1. a free-standing (111) film of 5 cation layers cut from rhombohedral (R3) HfO2, indexed on a 5.1 × 5.1 × 5.1 Å cell, with 4 H2O taken up on each face per 44 Å² cell, faces named by its polarization as cut: r2SCAN+rVV10 (remark: not checked against measurements; the film left that phase as it relaxed, and what it became depends on the search; some molecules are loosely bound and turn easily; sensitive to the arrangement of H; the k-mesh can miss a band edge) ionization potential E_vac − E_VBM at the positively polarized surface 7.02 eV, ionization energy of the negative polar surface 5.54 eV
2. substrate-free ZrO₂ film with a thickness of 6 cation layers, cut parallel to the (010) plane of the polar Pca21 crystal, polar axis c, in-plane lattice relaxed, with areas as cut, bare: HSE06 on r2SCAN+rVV10 geometries (remark: not checked against measurements; the k-mesh can miss a band edge) mean IE of the two faces 8.16 eV, electron affinity averaged over both surfaces 3.04 eV, calculated bandgap energy (counting any surface states) 5.13 eV
3. free-standing (011) slab of monoclinic (P21/c) Hf₀.₅Zr₀.₅O₂ with 8 cation layers, Hf and Zr in alternate planes, with 1 × (O replaced by NH) on each face per 38 Å² cell: HSE06 on r2SCAN+rVV10 geometries (remark: this method missed its lab check; sensitive to the arrangement of H; the k-mesh can miss a band edge) bulk-referenced ionization potential on the side with the higher vacuum level 7.03 eV, depth of the bulk valence band maximum below the lower of the two surface vacuum levels 6.98 eV